HSE06-D3(BJ)//r²SCAN+rVV10 predicts that the etch step *Sn + *OH + HBr(g) → *Sn-Br + H2O(g) (HBr turning OH into H2O; once the site has reacted with 1 HBr) on bare rutile SnO2(110) (1.29 nm² cell) (remark: not checked against measurements; a better way to the gas may need less; sensitive to the slab's thickness) has a desorption energy of the gas-phase product of 2.06 eV.
r²SCAN+rVV10 predicts that the etch step (*Si)2SnF2 → the surface without it + SnF2(g) (SnF2 leaving; once the site has reacted with 1 F2; Sn in place of the reacting Si atom) on Si(100)-(2×1), with one F on each dimer atom (1.18 nm² cell) (remark: this method missed its lab check on desorption; the product is barely a minimum) has a desorption energy of the gas-phase product of 0.81 eV.
r²SCAN+rVV10 predicts that the etch step (*Ge)(*GeH)GeF2 + HF(g) + HF(g) → (*Ge)GeF3 + *GeH2 + HF(g) (HF breaking the Ge-Ge chain bond, with a second HF as the proton's relay; once the site has reacted with 1 HF) on Ge(110) with a monolayer of H (one on each outermost Ge atom) (1.36 nm² cell) (remark: not checked against measurements; a better way to the gas may need less) has a desorption energy of the gas-phase product of 0.44 eV.
rev-vdW-DF2//r²SCAN+rVV10 gives the reaction O-Zr(C5H5)(NMe2)2* + H2O → O-Zr(C5H5)(NMe2)(OH)* + HNMe2 (co-reactant's ligand exchange; following O-H* + ZrCp(NMe2)3 → O-Zr(C5H5)(NMe2)2* + HNMe2; the grafted Zr is bonded to two O of the surface) on hydroxylated monoclinic HfO2(-111) with 2.3×10¹⁴ cm⁻² terminal and 2.3×10¹⁴ cm⁻² bridging OH groups (1.31 nm² cell) (remark: not checked against measurements; includes a rearrangement after desorption) a desorption energy of the gaseous product of -1.05 eV.
rev-vdW-DF2//r²SCAN+rVV10 gives the reaction N-Ta(NtBu)(NEt2)2* + NH2 → N-Ta(NtBu)(NEt2)(NEtCHMe)* + NH3 (hydrogen abstraction by a radical; following N-H* + Ta(NtBu)(NEt2)3 → N-Ta(NtBu)(NEt2)2* + HNEt2; the grafted Ta is bonded to one N of the surface) on θ-TaN(0001), with a full layer of NH in the places of the next N (0.89 nm² cell) (remark: not checked against measurements; its electronic state is in doubt) a desorption energy of the gaseous product of 0.16 eV.
rev-vdW-DF2//r²SCAN+rVV10 gives the etch step *Ga + *NH2 + HF(g) → *Ga-F + NH3(g) (HF turning NH2 into NH3; once the site has reacted with 1 HF) on slab of GaN(10-10) with one NH2 adsorbed at each top-layer Ga site and one H at each top-layer N site (0.99 nm² cell) (remark: not checked against measurements; a better way to the gas may need less) a desorption energy of the gas-phase product of 0.15 eV.
rev-vdW-DF2//r²SCAN+rVV10 predicts that the etch step *Ga + *AsH2 + HF(g) → *Ga-F + AsH3(g) (HF turning AsH2 into AsH3; once the site has reacted with 2 HF) on bare (110) surface of GaAs (1.35 nm² cell) (remark: not checked against measurements; a better way to the gas may need less) has a desorption energy of the gas-phase product of 0.86 eV.
HSE06-D3(BJ)//r²SCAN+rVV10 with a ωB97M-V cluster correction gives the etch step (*N)2(*NH)SiCl + HF(g) + HF(g) → (*N)(*NH)SiClF + *NH + HF(g) (HF breaking the Si-N back bond (to *N), with a second HF as the proton's relay) on β-Si3N4(0001) with 6.0 × 10¹⁴ Cl/cm² and 6.0 × 10¹⁴ NH/cm² (1.50 nm² cell) (remark: not checked against measurements; a better way to the gas may need less) a desorption energy of the gas-phase product of 0.21 eV.
r²SCAN+rVV10 gives the etch step *Ru + *F → RuF(g) (the Ru is an adatom, and takes F from the terrace) on F-covered RuAl(110) (1.0 F/nm² on the terrace) (1.00 nm² cell) (remark: not checked against measurements; its electronic state is in doubt; r2SCAN+rVV10's magnetism here may be an artefact; the open-shell product is less sure) a product desorption energy of 5.61 eV.
RPBE//r²SCAN+rVV10 gives the reaction O-H* + Sn(tBu)(NMe2)3 → O-Sn(tBu)(NMe2)2* + HNMe2 (first ligand exchange) on hydroxylated α-Al2O3(0001), with 15.3 bridging OH per nm² (1.37 nm² cell) (remark: not checked against measurements; includes a rearrangement after desorption; other bonds change too) a desorption energy of the gas-phase product of -1.63 eV.
r²SCAN+rVV10 gives the etch step *PdBr + *Br → PdBr2(g) (the Pd is an adatom, and takes Br from the terrace) on Pd(111) with 1.0 Br per nm² on its terrace (1.05 nm² cell) (remark: not checked against measurements; r2SCAN+rVV10's magnetism here may be an artefact; the open-shell product is less sure) a product desorption energy of 4.43 eV and an E_des of the product from its lowest-energy adsorbed state found of 4.64 eV.
RPBE//r²SCAN+rVV10 predicts that the reaction O-Co(C5H5)* + H2 → O-CoH* + CpH (co-reactant's ligand exchange; following O-H* + CoCp2 → O-Co(C5H5)* + CpH; the grafted Co is bonded to one O and one OH of the surface) on α-cristobalite SiO2(101) terminated by 4.9 non-geminal single silanol groups per nm² (1.63 nm² cell) (remark: not checked against measurements; the reference surface isn't in its lowest form) has a desorption energy of the gaseous product of 0.80 eV.